| Crystal | Case | Method | Remark | Result |
|---|---|---|---|---|
| O-covered TiN(111) (1 ML O in the sites the next N layer would occupy), 1/3 of the O carrying H | inhibitor layer of 3-hexyne (bound by hexyne + H* → C6H11*), lateral cell area: 1.62 nm² | rev-vdW-DF2//r2SCAN+rVV10 | r2SCAN+rVV10 missed its lab check on layers' densities and losses | differential reaction energy per molecule between coverages of 0 and 0.6 nm⁻² -1.33 eV |
| bare cubic TaN(100), distorted | inhibitor layer of acetic acid (bound by AcOH → C2H3O2* + ½ H2), 1.54 nm² cell | RPBE//r2SCAN+rVV10 | r2SCAN+rVV10 missed its lab check on layers' densities and losses; its electronic state is in doubt; r2SCAN+rVV10's magnetism here may be an artefact | differential reaction energy per molecule between coverages of 0 and 0.6 nm⁻² -2.18 eV |
| clean W(110) surface | inhibitor layer of benzenethiol (bound by PhSH → C6H5S* + ½ H2), lateral cell area: 1.48 nm² | optB88-vdW//r2SCAN+rVV10 | r2SCAN+rVV10 missed its lab check on layers' densities and losses | differential reaction energy per molecule between coverages of 0 and 0.7 nm⁻² -3.98 eV |
| bare Cu(111) | inhibitor layer of diethyl disulfide (bound by Et2S2 → 2 C2H5S*), 1.48 nm² cell | rev-vdW-DF2//r2SCAN+rVV10 | r2SCAN+rVV10 missed its lab check on layers' densities and losses | differential reaction energy per molecule between coverages of 0 and 0.7 nm⁻² -2.27 eV |
| HfO2(-111) (monoclinic, hydroxylated, terminal OH 2.3/nm², bridging OH 2.3/nm²) | inhibitor layer of aniline (bound by aniline + OH* → C6H6N* + H2O), lateral cell area: 1.31 nm² | ωB97M-V//r2SCAN+rVV10 | r2SCAN+rVV10 missed its lab check on layers' densities and losses | differential reaction energy per molecule between coverages of 0 and 0.8 nm⁻² 0.03 eV |
| clean Rh(111) surface | inhibitor layer of (dimethylamino)trimethylsilane (bound by SiMe3(NMe2) → SiC5H14N* + ½ H2), lateral cell area: 0.99 nm² | rev-vdW-DF2//r2SCAN+rVV10 | r2SCAN+rVV10 missed its lab check on layers' densities and losses; its electronic state is in doubt | differential reaction energy per molecule between coverages of 0 and 1 nm⁻² -0.99 eV |